Calculations on neutral nickel on the gold site in AuNi4Sc (F-43m) (24-atom cell, from the pure elements) with GGA-PBEsol yield a formation energy E_f of 1.04 eV.

Calculations on neutral zirconium on the titanium site in AuTiZr2 (P4/mmm) (32-atom cell) with r²SCAN yield a mean radial shift ⟨Δr⟩ of the defect's first neighbours (negative if inward) of 0.046 angstrom and a maximum change in position of a host atom of 0.077 angstrom.

Calculations on Se substituting for P in SrMgPd5P2 (P4/mmm) (1 in 8) with r²SCAN yield an energy of substitution of 0.36 eV.

Calculations on I substituting for Se in Ni5InSe (P4/mmm) (1 in 4) with r²SCAN yield a density of states N(E) averaged over approximately E_F ± 0.4 eV of 0.640 states/eV per atom.